We ran r2SCAN+rVV10 on polar orthorhombic HfO2 with Ce substituting for 12.5% of the cations ((111) layer strained biaxially by -2%, random alloy modelled by a single Hf28Ce4O64 SQS, no domain walls, long axis as 1 and polarization direction as 3, fluorite taken as the nonpolar reference) (remark: not checked against measurements) and found that its piezoelectric strain coefficient d33,f of a clamped thin film, normal to the film plane is -3.36 pm/V.

When (Mg, Ta)-codoped w-AlN with Mg on 25% and Ta on 12.5% of cation sites ((0001) layer biaxially strained by -1%, one quasi-random Al30Mg12Ta6N48 structure, one polar domain) is calculated with PBEsol (remark: the same calculation in r2SCAN+rVV10 missed its lab check), the piezoelectric strain coefficient d33,f of a clamped thin film, normal to the film plane is 7.75 pm/V.

When barium-doped HfO2 in the polar Pca2_1 phase, Ba on 6.25% of cation sites with compensating V_O on 3.12% of O sites ((001) layer strained biaxially by 0%, random alloy modelled by a single Hf30Ba2O62 SQS, no domain walls, long axis as 1 and polarization direction as 3, fluorite taken as the nonpolar reference) is calculated with r2SCAN+rVV10 (remark: not checked against measurements), the piezoelectric strain coefficient d33,f of a clamped thin film, normal to the film plane is -4.28 pm/V.

We ran r2SCAN on wurtzite AlN with Mg on 16.7% of the cation sites and Ti on 16.7% of the cation sites ((0001) film at -1% biaxial strain, one quasi-random Al32Mg8Ti8N48 cell, single domain) (remark: the same calculation in r2SCAN+rVV10 missed its lab check) and found that its piezoelectric strain coefficient d33,f of a clamped thin film, normal to the film plane is 5.29 pm/V.